Simulation summary

Crystal  Symmetry  System  Method  Remark  Isotropic part of the ²⁹Si hyperfine tensor [MHz]  ²⁹Si anisotropic HFCC A_aniso (A∥ = A_iso + 2A_aniso) [MHz]
4H-SiC  P6₃mc, #186  silicon-site magnesium complexed with silicon-site magnesium, 4H polytype, charge 0, spin 2, on the hexagonal site of Si and the quasi-cubic site of Si, about C1 symmetry, nucleus: Si with 4 C at 1.84 to 1.88 Å, 3.89 Å from the atom with the most spin  r2SCAN on HSE06 geometries  a state with opposed spins is lower; the ground state is unsure; the isotropic part lacks core polarization  12.0  0.23
diamond cubic Si  Fd-3m  Au on Si's site next to In on Si's site, charge 0, spin 1, about C3v symmetry, nucleus: Si with 3 Si at 2.33 to 2.35 Å and 1 In at 2.54 Å, 4.26 Å from the atom with the most spin, mean of 3 alike  PBEsol on HSE06 geometries  the ground state is unsure; the isotropic part lacks core polarization  -5.22  -2.98